## WCr4Al (F-43m), neutral He interstitial, 24-atom cell, from the pure elements
HSE06 results
remark: doubtful: it includes the strain energy of another functional's geometry
formation enthalpy: 5.1 eV

## MoVTa4C4 (P-1)
r2SCAN results
D(E) averaged from about 0.4 eV below to about 0.4 eV above EF: 0.537 states/eV per atom

## Ga2InAu2 (P63/mmc), neutral Au monovacancy (VAu), 30-atom cell
PBEsol+D3(BJ) results
D(E) averaged from about 0.4 eV below to about 0.4 eV above EF: 0.371 states/eV per atom

## Au4SrSb (F-43m), neutral Sr antisite on the Sb site (SrSb), 24-atom cell, from the pure elements
LAK results
remark: doubtful: it includes the strain energy of another functional's geometry
formation enthalpy: -1.8 eV

## ramsdellite titanium dioxide, (100) slab, 9.4 Å film
PBEsol results
valence band maximum below the vacuum level: 8.0 eV
expt.: TiO2 (anatase, I41/amd): ionisation energy 7.3 eV (valence band maximum relative to vacuum)

## zirconium triselenide (ZrSe3) (P21/m), Ti substituting for Se (TiSe) (site 3 of 3), 1 in 24
rVV10 results
cell length a: 5.516 Å
lattice parameter b: 3.752 Å
unit cell dimension c: 9.525 Å
average bond length at the dopant site (4 nearest neighbors): 2.606 Å
volumetric strain based on volume per atom: -1.444 %

## Cu4Ba3P4 (P-3m1), neutral P self-interstitial (P_i), 33-atom cell
r2SCAN results
maximum host-atom displacement: 1.577 Å

## Nb3Mo2CrC2N4 (Cm)
HSE06 results
D(E) averaged from about 0.4 eV below to about 0.4 eV above EF: 0.232 states/eV per atom

## Zn2CdSe3 (Cc)
r²SCAN+D4 results
volume per atom: 24 Å3/atom

## InNbHfC (P-3m1), neutral Nb self-interstitial (Nb_i), 32-atom cell
r2SCAN results
D(E) averaged from about 0.4 eV below to about 0.4 eV above EF: 0.397 states/eV per atom

## Zn5Sc4Sr (P4/mmm)
PBEsol results
lowest zone-center optical phonon frequency (negative if imaginary): 57.40 cm^-1

## CuSc3O6 (P-1)
PBEsol results
volume per atom: 11 Å3/atom